Calculated properties

Crystal, Symmetry, System, Functional, Remark, Result
C, Fd-3m, "Mg on C's site next to N on C's site, charge 0, spin 1/2, about Cs symmetry, nucleus: Mg with 1 N at 1.80 Å and 11 C at 1.84 to 2.57 Å, part of the defect, 1.87 Å from the atom with the most spin", DD-PBE0 on HSE06 geometries, the isotropic part lacks core polarization, isotropic HFCC of magnesium-25 10.8 MHz; axial component b of the ²⁵Mg hyperfine tensor (A∥ = A_iso + 2b) -7.31 MHz
Co(0001)-supported Fe5 cluster, -, most stable structure that is 3D or stands on the surface, RPBE, -, "r_min(Fe-Fe) within the cluster 2.39 Å; distance to the nearest surface Co atom 2.36 Å; Q_Bader of the cluster 0.68 e; sum of the Hirshfeld spin moments of the cluster atoms 15.5 μB; E_adh (vs. isolated cluster at its as-adsorbed geometry, positive if bound) 8.42 eV"
aluminium nitride (AlN), -, "substitutional boron on the aluminum site complexed with substitutional boron on the aluminum site, charge +1, spin 1/2, about C1 symmetry, nucleus: Al with 4 N at 1.87 to 1.94 Å, 1.94 Å from the atom with the most spin", hybrid DFT (HSE06), the isotropic part lacks core polarization, ²⁷Al isotropic hyperfine coupling constant -27.2 MHz; ²⁷Al dipolar hyperfine coupling b (A∥ = a_iso + 2b) 0.84 MHz
the gas-phase protolysis SiCl3OCH3 + CH3OH → SiCl2(OCH3)2 + HCl, -, -, transition-state theory with Eckart tunneling on PW6B95-D3(BJ)//ωB97X-D3(BJ), the same calculation in ωB97M-V missed its lab check on rates, base-10 logarithm of the limiting high-pressure rate constant k∞ in cm³ molecule⁻¹ s⁻¹ at 100 °C -23.8; base-10 logarithm of the limiting high-pressure rate constant k∞ in cm³ molecule⁻¹ s⁻¹ at 200 °C -21.9; base-10 logarithm of the limiting high-pressure rate constant k∞ in cm³ molecule⁻¹ s⁻¹ at 300 °C -20.7; base-10 logarithm of the limiting high-pressure rate constant k∞ in cm³ molecule⁻¹ s⁻¹ at 400 °C -19.8
cubic SrTiO3 (Pm-3m) with Ta on 12.5% of the Ti sites (2.1×10²¹ cm⁻³), -, "periodic array of neutral dopants, at the undoped r2SCAN lattice, no spin-orbit coupling", HSE06 on r²SCAN geometries, not checked against measurements; forms that distort the whole host were lower, Fermi energy measured from the bottom of the conduction band 0.279 eV
P21/c Hf0.5Zr0.5O2 with 12.5% of the cations replaced by Ce, -, "epitaxially strained to the (001) plane of the polar phase at +2% biaxial strain, in its own lowest-energy orientation, single Hf14Zr14Ce4O64 SQS", r²SCAN+rVV10, -, mean in-plane stress (tensile positive) 0.4 GPa
hafnium zirconate (HfZrO4), "Pc, monoclinic", "substitutional lanthanum on the zirconium site complexed with substitutional nitrogen on the oxygen site, polar orthorhombic phase, Hf and Zr in alternate (001) planes, charge 0, on the O site with 2 Zr at 2.04 to 2.16 Å and 1 Hf at 2.13 Å, atom: O with 2 Hf at 2.10 to 2.20 Å, 1 Zr at 2.18 Å and 1 La at 2.49 Å, 2.5 Å from the defect", HSE06 ΔSCF on r²SCAN geometries, such values missed their lab check, O 1s core-level shift relative to the same site in the perfect crystal -0.41 eV; O 1s XPS chemical shift vs. the mean of all oxygen sites in the defect-free crystal -0.18 eV
substitutional Al at a Si site of the coincidence interface joining Si-terminated CoSi2(111) to N-terminated wurtzite AlN(000-1), -, "A = 1.10 nm² per solute, coincidence lattice of 9:13 surface meshes, azimuthal rotation 13.9°, AlN strained by 0.7% and 0.7%", DFT (PBEsol), "not checked against measurements; an idealized interface, with no sites tried inside the AlN", "ΔE_seg for the lowest-energy segregation site, bulk CoSi2 substitutional reference (negative = attractive) -0.99 eV"
a-InGaO (In:Ga = 1:2), -, "Ga atom (bonded to 4 O; 3.62 Å from the defect) at interstitial H (charge +1; as a hydroxyl; nearest metals Ga at 2.4 Å, Ga at 2.5 Å, In at 3.0 Å, Ga at 3.2 Å and Ga at 3.3 Å)", DFT (r2SCAN), "not checked against measurements; a learned potential made the glass; includes a lasting rearrangement of the glass; without the cell's charged background, about 0.2 eV higher per unit of positive charge; with the core hole its sign may differ", Ga 1s BE shift (initial state only) vs. mean Ga BE of the defect-free film -0.11 eV; initial-state chemical shift of the Ga 1s XPS binding energy from the same atom's defect-free value 0.09 eV
Ta4N5, "I4/m, tetragonal", "O at a vacancy trap on the N sublattice, symmetry-distinct N site of lowest energy, 5 O–Ta and 1 O–N contacts, vacancy creation included, O2 gas and elemental N as reservoirs", DFT (r2SCAN), not checked against measurements, heat of solution without zero-point correction -1.46 eV; heat of solution with zero-point correction -1.44 eV
clean β-Si3N4(0001) surface, -, "F atom (in C2F3; bonded to C; F-C 1.37 Å; one of 2 alike) of reacted hexafluorobutadiene (split into C2F3 (on N and Si), C2F2 (on N and Si) and F (on Si)), surface concentration Γ = 0.67 nm⁻²", HSE06 ΔSCF on r²SCAN+rVV10 geometries, "its lab check passed, but had no case like this; the surface is metastable, as it has a lower form; other products may be lower; less sure, as electrons probably drifted into a level that the hole pulls down", "F 1s BE (vs. E_vac of the adsorbate-free surface, one-point calibration to experiment) 692.17 eV"
cobalt monosilicide (CoSi), "P2_13, cubic", diffusion of interstitial hydrogen, r²SCAN+rVV10 on rescaled r²SCAN geometries, "not checked against measurements; one hop wasn't confirmed by a DFT saddle, so a barrier may be higher", activation barrier for 3D migration neglecting zero-point vibrational energy 0.97 eV; energy barrier to diffusion in 3D with zero-point vibrational energy from r2SCAN 0.97 eV
gaseous AlCl3(AsH3), -, name: (arsine)trichloroaluminium, G0W0@ωB97X-D3(BJ)//ωB97X-D3(BJ), not checked against measurements, "EB of occupied level 2 (numbered from the HOMO, degenerate levels grouped) 11.3 eV; EB of occupied level 3 (numbered from the HOMO, degenerate levels grouped) 11.7 eV; EB of occupied level 4 (numbered from the HOMO, degenerate levels grouped) 12.0 eV; EB of occupied level 5 (numbered from the HOMO, degenerate levels grouped) 13.3 eV; EB of occupied level 6 (numbered from the HOMO, degenerate levels grouped) 13.3 eV; EB of occupied level 7 (numbered from the HOMO, degenerate levels grouped) 15.1 eV"
"a 3-atom Au cluster on W(110), with half a layer of O in threefold hollows (2×1)", -, unreacted with the surface, r²SCAN+rVV10, this method missed its lab check, E(heaped or upright) − E(flat-lying) 0.79 eV
Bi_2 cluster on Ru(0001) fully covered with H occupying the fcc hollow sites, -, unreacted with the surface, r²SCAN+rVV10, this method missed its lab check, E(heaped or upright) − E(flat-lying) 2.47 eV
4H-carborundum, -, "interstitial carbon complexed with interstitial carbon, lowest-energy structure taken separately for each charge", DFT (r2SCAN), not checked against measurements, "relaxation volume ΔV_rel of the 0 charge state 21.9 Å³; dE_f/dε for biaxial strain in the (001) plane, tension positive, q = 0 -787 meV/%; strain derivative of the defect formation energy for uniaxial stress along [100] (tensile strain positive), charge state 0, minimum over defect orientations -457 meV/%; strain derivative of the defect formation energy for uniaxial stress along [100] (tensile strain positive), charge state 0, maximum over defect orientations -30 meV/%"
Si vacancy with added 4 H near the interface of SiO2 on Si(001) (model 2), -, "d_int = 2.7 Å (in Si, from interface #1)", hybrid DFT (HSE06), one site in one model; includes a wider rearrangement of the stack; not checked against measurements, "total binding energy with respect to 4 isolated H atoms (positive = stable), with the charge state held at 0 10.82 eV; energy released on binding 4 free H atoms, EF = E_VBM of Si 10.74 eV; dissociation energy into 4 free H atoms, Fermi level at midgap of Si 10.82 eV; energy to remove 4 H atoms to the free-atom limit, Fermi level at the bottom of the Si conduction band 10.33 eV"
Mo(N(CH3)2)4 adsorbed on Si-terminated tetragonal MoSi2(112) precovered with 4.8 I per nm², -, slab area 1.65 × 10⁻¹⁴ cm² per cell, RPBE//rev-vdW-DF2, "the same calculation in rev-vdW-DF2 missed its lab check on clean surfaces; includes a transfer of charge that depends on the cell, and is probably overstated; an adsorbed state may be short-lived; it binds differently on the clean surface", shift in adsorption energy vs. the clean surface (positive if weaker) -0.16 eV
amorphous Al2O3 sandwiched between TaN(001) electrodes with 4.8 additional O atoms/nm², -, N atom (bonded to 6 Ta at 2.18 to 2.29 Å; 3.2 Å from the defect's centre; 4.4 Å into the electrode from the electrode's outer plane) at an N vacancy (4.4 Å into the electrode from the electrode's outer plane) in a stack, LAK ΔSCF on r²SCAN geometries, "atoms' shifts narrowly missed their lab check; one small model of the interface; the stack has a lower, rebuilt form", N 1s core-level shift relative to the same atom in the defect-free structure -0.41 eV
h-BN, P63/mmc, "Si on B's site next to interstitial H, at the measured lattice, charge +1, spin 1/2, about Cs symmetry, nucleus: B with 3 N at 1.44 to 1.45 Å, 3.19 Å from the atom with the most spin, mean of 2 alike", r²SCAN on HSE06 geometries, this charge is never the stable one, e²qQ/h for ¹¹B 3.73 MHz; local spin population from Voronoi analysis 0.005 electrons
a-GaZnO (Ga:Zn = 1:5), -, "O atom (bonded to 1 Ga and 2 Zn; 3.59 Å from the defect) at interstitial H (charge -1; as H on metal; nearest metals Zn at 1.7 Å, Zn at 1.8 Å, Zn at 2.8 Å, Zn at 3.3 Å and Zn at 3.4 Å)", HSE06 on r²SCAN geometries, such values missed their lab check; a learned potential made the glass; usually not the lowest form at this charge, ¹⁷O QCC (C_Q) 4.58 MHz
rhombohedral perovskite lanthanum aluminum oxide, -, interstitial zinc atom, r²SCAN with HSE06 band edges, a lower state may be missing; r2SCAN misplaces the host's 4f levels; the host's gap may be too narrow, (+/2+) defect level above the top of the valence band 4.30 eV; (+/2+) defect level below the bottom of the conduction band 1.02 eV
interstitial O near the interface of amorphous HfO2 on amorphous In2O3, -, "1.4 Å into the amorphous In2O3 from interface 1, bonded to 2 In + 1 O at charge +2, bonded to 4 In at charge -2, Fermi level at the VBM of amorphous In2O3, against O2 molecules", hybrid DFT (HSE06), one site in one model; includes a wider rearrangement of the stack; the defect moves or rebonds away from this site; not converged with the cell's size; its depth differs with its charge; not checked against measurements, defect formation energy E_f for q = +2 -1.84 eV
monoclinic hafnium dioxide, -, "substitutional indium on the hafnium site complexed with substitutional silicon on the hafnium site, q = 0, S = 1/2, approximately C1 symmetry", DD-PBE0 on HSE06 geometries, "a lower, rearranged state exists", total spin population on the Hf atoms -0.02 electrons; total spin population on the In atoms 0.00 electrons; total spin population on the O atoms 1.02 electrons; total spin population on the Si atoms 0.00 electrons